DFT results

Within HSE, Sb on the Si site (SbSi) in Sr<sub>3</sub>SiO<sub>5</sub> (space group P4/ncc) (substituted fraction x = 1/4) is found to have a theoretical occupied-unoccupied gap of 1.857 eV, a M<sub>tot</sub> per cell of 1 μB and a largest atomic spin magnetic moment of 0.238 μB.

A (010) slab of Hf<sub>2</sub>Ti<sub>3</sub>Ge<sub>4</sub> (space group P2<sub>1</sub>/c) (thickness t = 3.4 Å) was studied in r²SCAN, where its work function Φ equals 3.49 eV.

Cu on the Ni site (CuNi) in RuCoNi<sub>2</sub>Si<sub>8</sub> (space group Fmmm) (substituted fraction x = 1/4) was studied in HISS, where its near-Fermi-level density of states (DOS, window half-width ≈ 0.4 eV) equals 0.178 states/eV per atom.

The (110) surface of MgHN (space group Ama2) (3.5 Å film) was studied in HSE, where its ionization potential (IP) equals 5.21 eV.